{"formula": "Ca28Ga11", "sg": "Imm2", "xc": "r²SCAN", "magnetic moment [μ_B/atom]": 0.02}
{"formula": "triclinic SrAlSi5O2N7", "sg": "P1, #1", "xc": "GW (G₀W₀@r2SCAN)", "calculated VBM–CBM gap [eV]": 5.55}
{"formula": "orthorhombic RhAsS", "sg": "Pmn2_1, #31", "xc": "r²SCAN", "EFG tensor eigenvalue V_zz for S [×10²¹ V/m²]": 8.49, "sulfur electric field gradient (EFG) asymmetry parameter": 0.73, "magnitude of the S quadrupole coupling constant [MHz]": 14.3, "highest S NQR frequency [MHz]": 7.73}
{"formula": "orthorhombic BaCa10Mg2", "sg": "Fmmm, #69", "xc": "r²SCAN", "average net Bader charge per Ba atom [e]": 1.02, "average net Bader charge per Mg atom [e]": -2.05}